According to PBEsol, tetragonal lithium aluminum selenide (space group I-42d) has a ΔHf of -1.05 eV/atom.
According to r2SCAN, orthorhombic Pd3Pt3Zn2 (space group Pmmm) has a ΔHf of -0.33 eV/atom.
According to PBEsol, rhombohedral Ga4Pd3Pt (space group R3) has a ΔHf of -0.70 eV/atom.
At the MS-B86bl level, tetragonal RhRuTi4 (space group P4/mmm) (remark: doubtful: the cell isn't fully relaxed) shows a ΔHf of -0.60 eV/atom.
According to r2SCAN, triclinic Cu2HPSe4 (space group P1) (remark: doubtful: it includes the strain energy of another functional's geometry) has a ΔHf of -0.13 eV/atom.
According to PBEsol, tetragonal MoN4Zr4 (space group I4/m) has a ΔHf of -1.63 eV/atom.
At the PBEsol level, monoclinic Co2Cu5Ni5 (space group C2/m) shows a ΔHf of 0.07 eV/atom.
At the rVV10 level, trigonal STe3WZr (space group P3m1) shows a ΔHf of -0.41 eV/atom.